Calculated properties

Compound & System & Theory & Remark & Result \\
\hline
freestanding anatase (I41/amd) TiO$_{2}$ (101) slab with 6 cation layers & 2×1 cell, bare, Al–F codoped (1 Al for Ti, 1 F for O) per 39 Å² cell, dopants in the middle layers & PBEsol on r²SCAN+rVV10 geometries & not checked against measurements & solution energy (taking up corundum and HF and giving off rutile TiO2 and H2O) -0.225 eV per Al; unsigned change in vacuum-level step relative to the undoped film 0.08 eV \\
Pt_Si close to the SiO$_{2}$–Si(001) interface & z = 3.6 Å into Si, with z = 0 at interface 1 & HSE06 & one site in one model; one charge is only metastable & ε(+2/+1) − E$_{VBM}$, Si -0.35 eV; ε(+1/0) − E$_{VBM}$, Si -0.05 eV; ε(-1/-2) − E$_{VBM}$, Si 1.27 eV \\
SiH3N(CH3)2 adsorbed on Si-terminated MnP-type RhSi(011) (axes b < a < c) precovered with 3.8 CH2CHCH2 per nm² & simulation cell of 1.58 nm² in the surface plane & RPBE//rev-vdW-DF2 & the same calculation in rev-vdW-DF2 missed its lab check on clean surfaces; the layer rearranges into a higher form than its reference, and a lower one may exist; an adsorbed state may be short-lived; it may split as it lands; the layer has a lower arrangement that the search missed & energy of adsorption (negative = exothermic) 0.28 eV; adsorption energy relative to that on the clean surface (positive = destabilized) 0.90 eV \\
gaseous POF2 & name: difluorooxophosphorus & G0W0@ωB97X-D3(BJ)//ωB97X-D3(BJ) & not checked against measurements & binding energy of occupied level 13 counted down from the HOMO, degenerate levels counted once 22.5 eV; binding energy of occupied level 14 counted down from the HOMO, degenerate levels counted once 31.8 eV; binding energy of occupied level 15 counted down from the HOMO, degenerate levels counted once 39.1 eV; binding energy of occupied level 16 counted down from the HOMO, degenerate levels counted once 40.1 eV \\
second intermediate in the aqueous cleavage of the Si-N bond of Si(CH3)(OH)2-NHSiH3 (a cluster model of SiCN) by F⁻ with NH4⁺ & 3 further explicit waters, etchant at 1 mol/L, its parts already together, associative path; at this point: adduct & ωB97M-V/SMD//B3LYP-D4 & - & WBI(Si–N_leaving) 0.36; intrinsic atomic orbital (IAO) charge on the Si center 1.80 e; partial charge on the leaving nitrogen from intrinsic atomic orbital analysis -0.94 e; Wiberg bond order of the new Si–F bond 0.50 \\
sublimation 1/2 Nb2(C3H9NSi)2(NMe2)6(s) → NbC9H27N4Si(g) (C3H9NSi has SMILES C[Si](C)(C)[N-2]) & molecular solid in P-1, primitive cell of 6 formula units, assumed to pack like the corresponding tantalum compound & PBE0-D4//rev-vdW-DF2 & the same calculation in rev-vdW-DF2 missed its lab check on differences between like compounds & magnitude of the static lattice energy (vibrations neglected) 100.8 kJ mol⁻¹; enthalpy of sublimation at 298 K, estimated as the static sublimation energy minus 2RT 95.8 kJ mol⁻¹ \\
Ta substituted for W at the (211) twin boundary of C11b-type WSi$_{2}$ & area per solute atom of 0.85 nm² & RPBE & not checked against measurements & E$_{seg}$,min (from a substitutional site in bulk WSi$_{2}$, negative if bound) -0.23 eV \\
gaseous MnCp(CO)2(OH2) & name: aquadicarbonyl(cyclopentadienyl)manganese & ωB97X-D3(BJ) & - & cyclopentadienyl–manganese–oxygen angle 119 ° \\
ZrSSe (Se-Zr-S upward) on ZrSe$_{2}$, AbC BaC stacked heterobilayer & stacking written from the bottom layer up, anion sites capitalized, lattice mismatch fully accommodated by strain & rev-vdW-DF2 & not checked against measurements; sensitive to the choice of valence shells & relative energy ΔE (reference: AbC AcB stacking) 2.40 meV per unit cell; spacing of the atomic planes bounding the van der Waals gap 3.071 Å \\
surface reaction NO(ads) → N(ads) + O(ads) on Rh(100) & - & harmonic transition-state theory on r²SCAN+rVV10//rev-vdW-DF2 & the same calculation in rev-vdW-DF2 missed its lab check on barriers & log10 of the forward rate coefficient in s⁻¹ at 200 °C 7.8; log10 of the forward rate coefficient in s⁻¹ at 300 °C 8.6; log10 of the forward rate coefficient in s⁻¹ at 400 °C 9.1; common logarithm of the rate constant of the back reaction in s⁻¹ per site, at 300 °C and unit coverages -2.2 \\
unmodified RuAl (110) surface & ordered monolayer of the carboxylic acid C5H10O2 (R-COOH → RCOO* + ½ H2, R = butyl), molecules packed at 5.32 per nm², 2 to a cell & rev-vdW-DF2 & r2SCAN+rVV10's magnetism here may be an artefact & tail gauche bond count 0 per cell; avg. no. of bonds to substrate 2 per molecule; mean O_ads–Al_surf bond length 1.91 Å; mean O_ads–Ru_surf bond length 2.13 Å \\
dissociation of adsorbed AlH(CH$_{3}$)$_{2}$ into adsorbed AlH(CH$_{3}$) and CH$_{3}$ on the Al/Ni-terminated NiAl(110) surface bearing 2.4 acetylacetonate (acac) per nm² & 1.64 nm² cell, acac: acetylacetonate & harmonic transition-state theory on optB88-vdW//rev-vdW-DF2 & the same calculation in rev-vdW-DF2 missed its lab check on clean surfaces' barriers; an adsorbed state may be short-lived & log10 of the forward rate coefficient in s⁻¹ at 200 °C 7.7; log10 of the forward rate coefficient in s⁻¹ at 300 °C 8.5; log10 of the forward rate coefficient in s⁻¹ at 400 °C 9.0 \\